Computed values

metathesis reaction AlH(CH$_3$)Cl + BH$_3$ → AlH$_2$Cl + BH$_2$CH$_3$ in the gas phase by collision-limit rate theory on PW6B95-D3(BJ)//ωB97X-D3(BJ) (remark: not checked against measurements; no saddle was found, and the real rate may be far lower; the pair may be trapped as a complex) -> log10 k$_∞$ at 100 °C (upper limit, k$_∞$ in cm³ molecule⁻¹ s⁻¹) -9.2, log10 k$_∞$ at 200 °C (upper limit, k$_∞$ in cm³ molecule⁻¹ s⁻¹) -9.2, log10 k$_∞$ at 300 °C (upper limit, k$_∞$ in cm³ molecule⁻¹ s⁻¹) -9.1, log10 k$_∞$ at 400 °C (upper limit, k$_∞$ in cm³ molecule⁻¹ s⁻¹) -9.1
the gas-phase protolysis InCl3 + CH3CH2OH → In(CH3CH2O)Cl2 + HCl by collision-limit rate theory on r²SCAN-D4//ωB97X-D3(BJ) (remark: the same calculation in ωB97M-V missed its lab check on rates; no saddle was found, and the real rate may be far lower) -> log10 k$_∞$ at 100 °C (upper limit, k$_∞$ in cm³ molecule⁻¹ s⁻¹) -20.1, log10 k$_∞$ at 200 °C (upper limit, k$_∞$ in cm³ molecule⁻¹ s⁻¹) -17.9, log10 k$_∞$ at 300 °C (upper limit, k$_∞$ in cm³ molecule⁻¹ s⁻¹) -16.6, log10 k$_∞$ at 400 °C (upper limit, k$_∞$ in cm³ molecule⁻¹ s⁻¹) -15.6
the gas-phase protolysis NiClF + HF → NiF2 + HCl by collision-limit rate theory on PW6B95-D3(BJ)//ωB97X-D3(BJ) (remark: the same calculation in ωB97M-V missed its lab check on rates; no saddle was found, and the real rate may be far lower) -> log10 k$_∞$ at 100 °C (upper limit, k$_∞$ in cm³ molecule⁻¹ s⁻¹) -16.5, log10 k$_∞$ at 200 °C (upper limit, k$_∞$ in cm³ molecule⁻¹ s⁻¹) -14.9, log10 k$_∞$ at 300 °C (upper limit, k$_∞$ in cm³ molecule⁻¹ s⁻¹) -13.9, log10 k$_∞$ at 400 °C (upper limit, k$_∞$ in cm³ molecule⁻¹ s⁻¹) -13.2
ligand redistribution WBr5(g) + AlCl3(g) → WBr4Cl(g) + AlBrCl2(g) by collision-limit rate theory on ωB97M-V//ωB97X-D3(BJ) (remark: not checked against measurements; no saddle was found, and the real rate may be far lower; strong spin-orbit coupling is left out) -> log10 k$_∞$ at 100 °C (upper limit, k$_∞$ in cm³ molecule⁻¹ s⁻¹) -9.8, log10 k$_∞$ at 200 °C (upper limit, k$_∞$ in cm³ molecule⁻¹ s⁻¹) -9.7, log10 k$_∞$ at 300 °C (upper limit, k$_∞$ in cm³ molecule⁻¹ s⁻¹) -9.7, log10 k$_∞$ at 400 °C (upper limit, k$_∞$ in cm³ molecule⁻¹ s⁻¹) -9.7
metathesis reaction ScHBr$_2$ + BH$_3$ → ScH$_2$Br + BH$_2$Br in the gas phase by collision-limit rate theory on r²SCAN-D4//ωB97X-D3(BJ) (remark: not checked against measurements; no saddle was found, and the real rate may be far lower; the pair may be trapped as a complex) -> log10 k$_∞$ at 100 °C (upper limit, k$_∞$ in cm³ molecule⁻¹ s⁻¹) -28.7, log10 k$_∞$ at 200 °C (upper limit, k$_∞$ in cm³ molecule⁻¹ s⁻¹) -24.4, log10 k$_∞$ at 300 °C (upper limit, k$_∞$ in cm³ molecule⁻¹ s⁻¹) -21.6, log10 k$_∞$ at 400 °C (upper limit, k$_∞$ in cm³ molecule⁻¹ s⁻¹) -19.6
protonolysis reaction Zr(OH)$_2$F$_2$(g) + H$_2$O(g) → Zr(OH)$_3$F(g) + HF(g) by collision-limit rate theory on PW6B95-D3(BJ)//ωB97X-D3(BJ) (remark: the same calculation in ωB97M-V missed its lab check on rates; no saddle was found, and the real rate may be far lower) -> log10 k$_∞$ at 100 °C (upper limit, k$_∞$ in cm³ molecule⁻¹ s⁻¹) -16.3, log10 k$_∞$ at 200 °C (upper limit, k$_∞$ in cm³ molecule⁻¹ s⁻¹) -14.7, log10 k$_∞$ at 300 °C (upper limit, k$_∞$ in cm³ molecule⁻¹ s⁻¹) -13.7, log10 k$_∞$ at 400 °C (upper limit, k$_∞$ in cm³ molecule⁻¹ s⁻¹) -12.9
protonolysis reaction Ti(CH$_3$)Cl$_3$(g) + HCOOH(g) → Ti(HCOO)(CH$_3$)Cl$_2$(g) + HCl(g) by collision-limit rate theory on ωB97M-V//ωB97X-D3(BJ) (remark: this method missed its lab check on rates; no saddle was found, and the real rate may be far lower; a second search found a slower path, over a saddle) -> log10 k$_∞$ at 100 °C (upper limit, k$_∞$ in cm³ molecule⁻¹ s⁻¹) -12.2, log10 k$_∞$ at 200 °C (upper limit, k$_∞$ in cm³ molecule⁻¹ s⁻¹) -11.7, log10 k$_∞$ at 300 °C (upper limit, k$_∞$ in cm³ molecule⁻¹ s⁻¹) -11.4, log10 k$_∞$ at 400 °C (upper limit, k$_∞$ in cm³ molecule⁻¹ s⁻¹) -11.2
protonolysis reaction ScBr$_3$(g) + PH$_3$(g) → Sc(PH$_2$)Br$_2$(g) + HBr(g) by collision-limit rate theory on CCSD(T)//ωB97X-D3(BJ) (remark: the same calculation in ωB97M-V missed its lab check on rates; no saddle was found, and the real rate may be far lower) -> log10 k$_∞$ at 100 °C (upper limit, k$_∞$ in cm³ molecule⁻¹ s⁻¹) -30.6, log10 k$_∞$ at 200 °C (upper limit, k$_∞$ in cm³ molecule⁻¹ s⁻¹) -25.9, log10 k$_∞$ at 300 °C (upper limit, k$_∞$ in cm³ molecule⁻¹ s⁻¹) -22.7, log10 k$_∞$ at 400 °C (upper limit, k$_∞$ in cm³ molecule⁻¹ s⁻¹) -20.5
the gas-phase oxidative addition RhH(CO)3 + GeH4 → RhH2(GeH3)(CO)3 by collision-limit rate theory on ωB97M-V//ωB97X-D3(BJ) (remark: this method missed its lab check on rates; no saddle was found, and the real rate may be far lower; may be far slower at low pressure) -> log10 k$_∞$ at 100 °C (upper limit, k$_∞$ in cm³ molecule⁻¹ s⁻¹) -9.5, log10 k$_∞$ at 200 °C (upper limit, k$_∞$ in cm³ molecule⁻¹ s⁻¹) -9.5, log10 k$_∞$ at 300 °C (upper limit, k$_∞$ in cm³ molecule⁻¹ s⁻¹) -9.5, log10 k$_∞$ at 400 °C (upper limit, k$_∞$ in cm³ molecule⁻¹ s⁻¹) -9.5
abstraction reaction SiH$_3$N(CH$_3$)$_2$ + Br → SiH$_3$N(CH$_2$)(CH$_3$) + HBr in the gas phase by collision-limit rate theory on r²SCAN-D4//ωB97X-D3(BJ) (remark: no saddle was found, and the real rate may be far lower) -> log10 k$_∞$ at 100 °C (upper limit, k$_∞$ in cm³ molecule⁻¹ s⁻¹) -9.5, log10 k$_∞$ at 200 °C (upper limit, k$_∞$ in cm³ molecule⁻¹ s⁻¹) -9.4, log10 k$_∞$ at 300 °C (upper limit, k$_∞$ in cm³ molecule⁻¹ s⁻¹) -9.4, log10 k$_∞$ at 400 °C (upper limit, k$_∞$ in cm³ molecule⁻¹ s⁻¹) -9.3
protonolysis reaction TiHBr$_3$(g) + H$_2$(g) → TiH$_2$Br$_2$(g) + HBr(g) by collision-limit rate theory on r²SCAN-D4//ωB97X-D3(BJ) (remark: the same calculation in ωB97M-V missed its lab check on rates; no saddle was found, and the real rate may be far lower) -> log10 k$_∞$ at 100 °C (upper limit, k$_∞$ in cm³ molecule⁻¹ s⁻¹) -35.9, log10 k$_∞$ at 200 °C (upper limit, k$_∞$ in cm³ molecule⁻¹ s⁻¹) -29.9, log10 k$_∞$ at 300 °C (upper limit, k$_∞$ in cm³ molecule⁻¹ s⁻¹) -25.9, log10 k$_∞$ at 400 °C (upper limit, k$_∞$ in cm³ molecule⁻¹ s⁻¹) -23.2
metathesis reaction Ta(CH$_3$)$_2$F$_3$ + Al(CH$_3$)$_3$ → Ta(CH$_3$)$_3$F$_2$ + Al(CH$_3$)$_2$F in the gas phase by collision-limit rate theory on ωB97M-V//ωB97X-D3(BJ) (remark: not checked against measurements; no saddle was found, and the real rate may be far lower) -> log10 k$_∞$ at 100 °C (upper limit, k$_∞$ in cm³ molecule⁻¹ s⁻¹) -9.5, log10 k$_∞$ at 200 °C (upper limit, k$_∞$ in cm³ molecule⁻¹ s⁻¹) -9.5, log10 k$_∞$ at 300 °C (upper limit, k$_∞$ in cm³ molecule⁻¹ s⁻¹) -9.5, log10 k$_∞$ at 400 °C (upper limit, k$_∞$ in cm³ molecule⁻¹ s⁻¹) -9.4
protonolysis reaction SnCl$_2$(g) + H$_2$O$_2$(g) → Sn(OOH)Cl(g) + HCl(g) by collision-limit rate theory on PW6B95-D3(BJ)//ωB97X-D3(BJ) (remark: the same calculation in ωB97M-V missed its lab check on rates; no saddle was found, and the real rate may be far lower; a second search found a slower path, over a saddle) -> log10 k$_∞$ at 100 °C (upper limit, k$_∞$ in cm³ molecule⁻¹ s⁻¹) -17.4, log10 k$_∞$ at 200 °C (upper limit, k$_∞$ in cm³ molecule⁻¹ s⁻¹) -15.9, log10 k$_∞$ at 300 °C (upper limit, k$_∞$ in cm³ molecule⁻¹ s⁻¹) -14.8, log10 k$_∞$ at 400 °C (upper limit, k$_∞$ in cm³ molecule⁻¹ s⁻¹) -14.0
metathesis reaction HfF$_4$ + In(CH$_3$)$_3$ → Hf(CH$_3$)F$_3$ + In(CH$_3$)$_2$F in the gas phase by collision-limit rate theory on CCSD(T)//ωB97X-D3(BJ) (remark: not checked against measurements; no saddle was found, and the real rate may be far lower) -> log10 k$_∞$ at 100 °C (upper limit, k$_∞$ in cm³ molecule⁻¹ s⁻¹) -22.8, log10 k$_∞$ at 200 °C (upper limit, k$_∞$ in cm³ molecule⁻¹ s⁻¹) -19.8, log10 k$_∞$ at 300 °C (upper limit, k$_∞$ in cm³ molecule⁻¹ s⁻¹) -17.9, log10 k$_∞$ at 400 °C (upper limit, k$_∞$ in cm³ molecule⁻¹ s⁻¹) -16.5
the gas-phase ligand exchange WBr5 + Al(CH3)2Cl → WBr4Cl + Al(CH3)2Br by collision-limit rate theory on PBE0-D3(BJ)//ωB97X-D3(BJ) (remark: not checked against measurements; no saddle was found, and the real rate may be far lower; strong spin-orbit coupling is left out) -> log10 k$_∞$ at 100 °C (upper limit, k$_∞$ in cm³ molecule⁻¹ s⁻¹) -10.0, log10 k$_∞$ at 200 °C (upper limit, k$_∞$ in cm³ molecule⁻¹ s⁻¹) -9.9, log10 k$_∞$ at 300 °C (upper limit, k$_∞$ in cm³ molecule⁻¹ s⁻¹) -9.9, log10 k$_∞$ at 400 °C (upper limit, k$_∞$ in cm³ molecule⁻¹ s⁻¹) -9.8
protonolysis reaction Ti(NH$_2$)$_3$Cl(g) + NH$_3$(g) → Ti(NH$_2$)$_4$(g) + HCl(g) by collision-limit rate theory on ωB97M-V//ωB97X-D3(BJ) (remark: this method missed its lab check on rates; no saddle was found, and the real rate may be far lower) -> log10 k$_∞$ at 100 °C (upper limit, k$_∞$ in cm³ molecule⁻¹ s⁻¹) -23.0, log10 k$_∞$ at 200 °C (upper limit, k$_∞$ in cm³ molecule⁻¹ s⁻¹) -20.0, log10 k$_∞$ at 300 °C (upper limit, k$_∞$ in cm³ molecule⁻¹ s⁻¹) -18.0, log10 k$_∞$ at 400 °C (upper limit, k$_∞$ in cm³ molecule⁻¹ s⁻¹) -16.6
protonolysis reaction Hf(CH$_3$O)$_4$(g) + HCOOH(g) → Hf(CH$_3$O)$_3$(HCOO)(g) + CH$_3$OH(g) by collision theory for hard spheres 5 Å across (remark: not checked against measurements; no saddle was found, and the real rate may be far lower) -> log10 k$_∞$ at 100 °C (upper limit, k$_∞$ in cm³ molecule⁻¹ s⁻¹) -9.5, log10 k$_∞$ at 200 °C (upper limit, k$_∞$ in cm³ molecule⁻¹ s⁻¹) -9.4, log10 k$_∞$ at 300 °C (upper limit, k$_∞$ in cm³ molecule⁻¹ s⁻¹) -9.4, log10 k$_∞$ at 400 °C (upper limit, k$_∞$ in cm³ molecule⁻¹ s⁻¹) -9.3
protonolysis reaction ScCl$_3$(g) + HBr(g) → ScBrCl$_2$(g) + HCl(g) by collision-limit rate theory on PBE0-D3(BJ)//ωB97X-D3(BJ) (remark: the same calculation in ωB97M-V missed its lab check on rates; no saddle was found, and the real rate may be far lower) -> log10 k$_∞$ at 100 °C (upper limit, k$_∞$ in cm³ molecule⁻¹ s⁻¹) -9.6, log10 k$_∞$ at 200 °C (upper limit, k$_∞$ in cm³ molecule⁻¹ s⁻¹) -9.6, log10 k$_∞$ at 300 °C (upper limit, k$_∞$ in cm³ molecule⁻¹ s⁻¹) -9.5, log10 k$_∞$ at 400 °C (upper limit, k$_∞$ in cm³ molecule⁻¹ s⁻¹) -9.5
the gas-phase protolysis CuI + HN(CH3)2 → Cu(N(CH3)2) + HI by collision-limit rate theory on PW6B95-D3(BJ)//ωB97X-D3(BJ) (remark: the same calculation in ωB97M-V missed its lab check on rates; no saddle was found, and the real rate may be far lower; the pair may be trapped as a complex) -> log10 k$_∞$ at 100 °C (upper limit, k$_∞$ in cm³ molecule⁻¹ s⁻¹) -36.8, log10 k$_∞$ at 200 °C (upper limit, k$_∞$ in cm³ molecule⁻¹ s⁻¹) -31.0, log10 k$_∞$ at 300 °C (upper limit, k$_∞$ in cm³ molecule⁻¹ s⁻¹) -27.2, log10 k$_∞$ at 400 °C (upper limit, k$_∞$ in cm³ molecule⁻¹ s⁻¹) -24.5
metathesis reaction In(C$_2$H$_5$)Cl$_2$ + Zn(C$_2$H$_5$)$_2$ → In(C$_2$H$_5$)$_2$Cl + Zn(C$_2$H$_5$)Cl in the gas phase by collision theory for hard spheres 5 Å across (remark: not checked against measurements; no saddle was found, and the real rate may be far lower) -> log10 k$_∞$ at 100 °C (upper limit, k$_∞$ in cm³ molecule⁻¹ s⁻¹) -9.6, log10 k$_∞$ at 200 °C (upper limit, k$_∞$ in cm³ molecule⁻¹ s⁻¹) -9.6, log10 k$_∞$ at 300 °C (upper limit, k$_∞$ in cm³ molecule⁻¹ s⁻¹) -9.5, log10 k$_∞$ at 400 °C (upper limit, k$_∞$ in cm³ molecule⁻¹ s⁻¹) -9.5
metathesis reaction HfH$_2$I$_2$ + SiH$_4$ → HfH$_3$I + SiH$_3$I in the gas phase by collision-limit rate theory on r²SCAN-D4//ωB97X-D3(BJ) (remark: not checked against measurements; no saddle was found, and the real rate may be far lower; a second search found a slower path, over a saddle) -> log10 k$_∞$ at 100 °C (upper limit, k$_∞$ in cm³ molecule⁻¹ s⁻¹) -27.2, log10 k$_∞$ at 200 °C (upper limit, k$_∞$ in cm³ molecule⁻¹ s⁻¹) -23.2, log10 k$_∞$ at 300 °C (upper limit, k$_∞$ in cm³ molecule⁻¹ s⁻¹) -20.6, log10 k$_∞$ at 400 °C (upper limit, k$_∞$ in cm³ molecule⁻¹ s⁻¹) -18.8
gas-phase formation of InClF2 and HCl from InCl2F and HF by protonolysis by collision-limit rate theory on r²SCAN-D4//ωB97X-D3(BJ) (remark: the same calculation in ωB97M-V missed its lab check on rates; no saddle was found, and the real rate may be far lower) -> log10 k$_∞$ at 100 °C (upper limit, k$_∞$ in cm³ molecule⁻¹ s⁻¹) -16.6, log10 k$_∞$ at 200 °C (upper limit, k$_∞$ in cm³ molecule⁻¹ s⁻¹) -15.0, log10 k$_∞$ at 300 °C (upper limit, k$_∞$ in cm³ molecule⁻¹ s⁻¹) -13.9, log10 k$_∞$ at 400 °C (upper limit, k$_∞$ in cm³ molecule⁻¹ s⁻¹) -13.2
the gas-phase ligand exchange Sc(C2H5)2Cl + Zn(C2H5)2 → Sc(C2H5)3 + Zn(C2H5)Cl by collision-limit rate theory on PBE0-D3(BJ)//ωB97X-D3(BJ) (remark: not checked against measurements; no saddle was found, and the real rate may be far lower) -> log10 k$_∞$ at 100 °C (upper limit, k$_∞$ in cm³ molecule⁻¹ s⁻¹) -20.4, log10 k$_∞$ at 200 °C (upper limit, k$_∞$ in cm³ molecule⁻¹ s⁻¹) -18.0, log10 k$_∞$ at 300 °C (upper limit, k$_∞$ in cm³ molecule⁻¹ s⁻¹) -16.4, log10 k$_∞$ at 400 °C (upper limit, k$_∞$ in cm³ molecule⁻¹ s⁻¹) -15.3
protonolysis reaction ScBr$_3$(g) + CH$_3$SH(g) → Sc(CH$_3$S)Br$_2$(g) + HBr(g) by collision-limit rate theory on PBE0-D3(BJ)//ωB97X-D3(BJ) (remark: the same calculation in ωB97M-V missed its lab check on rates; no saddle was found, and the real rate may be far lower) -> log10 k$_∞$ at 100 °C (upper limit, k$_∞$ in cm³ molecule⁻¹ s⁻¹) -20.0, log10 k$_∞$ at 200 °C (upper limit, k$_∞$ in cm³ molecule⁻¹ s⁻¹) -17.8, log10 k$_∞$ at 300 °C (upper limit, k$_∞$ in cm³ molecule⁻¹ s⁻¹) -16.4, log10 k$_∞$ at 400 °C (upper limit, k$_∞$ in cm³ molecule⁻¹ s⁻¹) -15.4